MACE-MPA-0 (machine-learned potential) predicts that Li2NiBr5 (Cm) has an energy of formation of -1.03 eV per atom.
HSE06 predicts that GaAl2P3 (Cc) (-2% uniaxial strain along [100]) has a longest distance from Al to its first shell of neighbours of 2.366 Å and a mean transverse strain of 0.483 %.